Crystal  Space group  Method  Result  measured
TaNb4S4  I4/m  PBEsol  mass density 7.47 g cm⁻³; ΔE vs. competing phases 2 meV atom⁻¹; DOS at E_F 0.46 per eV per atom  -
Ba8Hf8O23(O2)  Pmmm, #47  r2SCAN  mass density 8.25 g cm⁻³; ΔE vs. competing phases 31 meV atom⁻¹; cohesive energy 6.91 eV/atom  -
La23EuCu23ZnBi32  P1, #1  r²SCAN+rVV10  mass density 9.51 g cm⁻³; cohesive energy 4.25 eV/atom  -
RbTaN2  Pna21, #33  r2SCAN  mass density 6.17 g cm⁻³; ΔE vs. competing phases -234 meV atom⁻¹; cohesive energy 5.68 eV/atom  -
Cu2MgTiO4  C2/c, #15  r2SCAN  mass density 4.84 g cm⁻³; ΔE vs. competing phases 16 meV atom⁻¹; cohesive energy 5.40 eV/atom  -
PbI2  I41/amd  r²SCAN+rVV10  mass density 5.88 g cm⁻³; ΔE vs. competing phases 57 meV atom⁻¹; cohesive energy 2.68 eV/atom  PbI2 (2H, P-3m1): density = 6.16 g/cm³; PbI2 (P-3m1): cohesive energy = 139.7 kcal/mol
Sr24MoSi7O8  Pm, #6  r²SCAN+rVV10  mass density 4.07 g cm⁻³; ΔE vs. competing phases 91 meV atom⁻¹; cohesive energy 4.13 eV/atom  -
Ba2HfO4  I4/mmm, #139  r²SCAN+rVV10  mass density 7.42 g cm⁻³; ΔE vs. competing phases -9 meV atom⁻¹; cohesive energy 6.71 eV/atom  -
β-yttrium(III) fluoride  -  r²SCAN+rVV10  mass density 5.12 g cm⁻³; ΔE vs. competing phases -1084 meV atom⁻¹; cohesive energy 6.29 eV/atom  density = 5 g/cm³ (orthorhombic), cohesive energy = 6.14 eV per atom (heats of formation)
LiSr7Bi3Te3  R3, #146  r²SCAN+rVV10  mass density 5.47 g cm⁻³; ΔE vs. competing phases 87 meV atom⁻¹; cohesive energy 3.59 eV/atom  -
Ba2Sr4Cr2Ge3WO18  P-3m1  r2SCAN  mass density 6.67 g cm⁻³; cohesive energy 5.59 eV/atom  -
IrSn2Ge  P21/c, #14  r2SCAN  mass density 9.92 g cm⁻³; ΔE vs. competing phases 75 meV atom⁻¹; cohesive energy 4.53 eV/atom; DOS at E_F 0.35 per eV per atom  -
BaAc4NiS4  Cmcm, #63  r2SCAN  mass density 7.05 g cm⁻³; ΔE vs. competing phases 44 meV atom⁻¹; cohesive energy 5.13 eV/atom; DOS at E_F 0.55 per eV per atom  -
platinum diphosphide  Pnnm, #58  r2SCAN  mass density 8.86 g cm⁻³; cohesive energy 4.90 eV/atom  PtP2 (Pa-3): density = 9.01 g/cm³
germanium(II) selenide  Pmn21, #31  r²SCAN+D4  mass density 5.29 g cm⁻³; ΔE vs. competing phases 46 meV atom⁻¹  GeSe (Pnma): density = 5.6 g/cm³
tI32-BaGe3  -  r²SCAN+rVV10  mass density 6.10 g cm⁻³; ΔE vs. competing phases 115 meV atom⁻¹; cohesive energy 3.97 eV/atom; DOS at E_F 0.38 per eV per atom  -